compound	symmetry	case	method	remark	result
Cs2Tl3Cl5	C2/m	(100) surface, 6.7 Å film	DFT (PBEsol)	-	conduction band minimum below the vacuum level 1.97 eV
Cs2MnZnF6	No. 225	substitutional Al on the Zn site, on 1 of 4 sublattice sites	hybrid DFT (HSE06)	doubtful: the moment doesn't fit the electron count, so bands are partly filled on this k-mesh	computed width of the largest electronic gap close to EF 4.314 eV; computed HOMO-LUMO energy gap ΔEHL 0.000 eV; net spin magnetic moment per cell 20 Bohr magnetons; largest single-site spin moment (m_max) 4.518 Bohr magnetons
Cs2LiMnH6	P-3	neutral Mn interstitial, 30-atom cell	DFT (r2SCAN)	-	net spin magnetic moment per cell 9 Bohr magnetons; largest single-site spin moment (m_max) 3.880 Bohr magnetons
VPtSe4	-	ultrathin sheet	WC	doubtful	IP 4.88 eV
FePt2Ga	No. 139	neutral Pt antisite on the Ga site, pure-element reservoirs, 32-atom supercell	SOGGA	doubtful: it includes the strain energy of another functional's geometry	formation enthalpy 0.55 eV
chalcopyrite CdSiAs2	No. 122	substitutional Rh on the Si site, on 1 of 8 sublattice sites	mBEEF	-	computed HOMO-LUMO energy gap ΔEHL 0.000 eV
HgB2SnO6	R-3	neutral B vacancy, 40-atom cell	GW (G0W0 from r2SCAN)	doubtful	computed width of the largest electronic gap close to EF 2.023 eV
GeSi5C5Sn	No. 143	substitutional Al on the Si site (site 1 of 3), on 1 of 15 sublattice sites	DFT (r2SCAN)	-	computed width of the largest electronic gap close to EF 1.923 eV; computed HOMO-LUMO energy gap ΔEHL 0.000 eV
ordered MgSn0.5Ge0.5N2	No. 7	substitutional Cu on the Mg site (site 1 of 2), doped with 12.5% copper	DFT (PBEsol)	-	length of lattice vector a 5.330 angstrom; unit-cell parameter b 5.669 angstrom; unit cell dimension c 8.591 angstrom; mean dopant-site bond length (CN = 4) 2.059 angstrom; volumetric strain based on volume per atom -0.665 %
Ir3Cu	No. 12	neutral Cu antisite on the Ir site (next to 4 Cu and 8 Ir), 36 atoms/cell	hybrid DFT (HSE06)	-	density of electronic states g(E) within roughly 0.4 eV on either side of the Fermi level 0.572 states/eV per atom
2H-NbSe2	-	substitutional Sc on the Nb site, doped with 25% scandium	HSE06+D3(BJ)	-	density of electronic states g(E) within roughly 0.4 eV on either side of the Fermi level 0.621 states/eV per atom
Mg2ZnCd2HgTe6	No. 8	-	hybrid DFT (HSE06)	-	mean atomic volume 33.7 A^3/atom
U2Ir2In	No. 127	(100) slab, slab thickness = 11.4 Å	rVV10	-	density of electronic states g(E) within roughly 0.2 eV on either side of the Fermi level 2.018 states/eV per atom; spin polarization near the Fermi level 61.84 %; largest single-site spin moment (m_max) 2.095 Bohr magnetons
PuI3	No. 63	-	optPBE-vdW	-	magnetization M 1.25 μ_B/atom
Hf6Sn2Ge	No. 189	(10-10) slab, slab thickness = 6.5 Å	DFT (PBEsol)	-	computed band gap 0.00 eV
ilmenite NiTiO3	R-3	Bi substituting for Ti, 1 in 8	DFT (r2SCAN)	not the ground state	substitutional energy 8.17 eV
Cu2In	No. 227	substitutional Mg on the In site, on 1 of 8 sublattice sites	PET-OMAD-S (machine-learned potential)	-	substitutional energy -0.59 eV
Na2TaVSe4	No. 187	(11-20) slab, slab thickness = 6.9 Å	vdW-DF	-	vacuum work function 3.58 eV
MgAg2TiS4	No. 82	substitutional As on the S site, on 1 of 16 sublattice sites	TASK	-	net spin magnetic moment per cell 1 Bohr magnetons; largest single-site spin moment (m_max) 0.287 Bohr magnetons
WPd12	Im-3	Zn substituting for Pd, 1 in 24	DFT (r2SCAN)	-	length of lattice vector a 7.379 angstrom; mean dopant-site bond length (CN = 11) 2.744 angstrom; volumetric strain based on volume per atom -0.222 %
La6Pd13Zn4	Im-3m	Co substituting for Pd (6-fold site), 1 in 26	DFT (r2SCAN)	-	substitutional energy 1.85 eV
VCo3	-	film, in (0001) orientation,, about 14 Å thick, with ruthenium in place of the outermost cobalt	DFT (PBEsol)	-	density of electronic states g(E) within roughly 0.2 eV on either side of the Fermi level 1.191 states/eV per atom
La8N2P4BiSb	Amm2	-	MACE-MPA-0 (machine-learned potential)	-	mean atomic volume 28.5 A^3/atom
CaCuIn	No. 157	neutral Cu antisite on the In site, pure-element reservoirs, 27-atom supercell	MACE-MPA-0 (machine-learned potential)	-	formation enthalpy 0.91 eV